crystal	system	theory	remark	result
amorphous SiO2 with 4.1 Si-CH3 per nm²	reacted HCOOH (turned into C2H5O2 (with CH3 from the slab, on Si)), coverage 0.69 per nm²	r2SCAN on r2SCAN+rVV10 geometries	one small patch, and a learned potential made the glass; other products may be lower	adsorption-induced vacuum level shift ΔE_vac (relative to the surface without adsorbate) -0.12 eV
transition state in the aqueous cleavage of the P-O bond of [PH(O)2-OCH2CH3]⁻ by acid hydrolysis with H3O⁺	3 further explicit waters, etchant at 1 mol/L, direct path with no adduct; at this point: P-O forms, P-O breaks and 2 H transfers	B3LYP-D4/C-PCM	-	phosphorus–oxygen separation along the bond to the leaving group 2.138 angstrom; abs(ν_imag) 192 1/cm; length of the forming P–O bond 2.056 angstrom; forming bond–leaving group bond angle 165 degrees
the gas-phase reaction SeCl(NHtBu) → SeCl + NHtBu	-	PBE0-D3(BJ)	-	d_reactant(Se-N), leaving ligand 1.769 angstrom; total Wiberg-Mayer bond index to the leaving ligand 1.12; k_rel (relaxed force constant) of the bond undergoing dissociation 377 N/m; QTAIM charge of the leaving ligand in the reactant -0.28 e; De to unrelaxed fragments 287 kJ/mol
gas-phase reaction GaMe2(hfac) → GaMe2 + hfac	hfac: hexafluoroacetylacetonato	PBE0-D3(BJ)	-	d_reactant(Ga-O), leaving ligand 1.995 angstrom; total Wiberg-Mayer bond index to the leaving ligand 0.87; QTAIM charge of the leaving ligand in the reactant -0.75 e; De to unrelaxed fragments 523 kJ/mol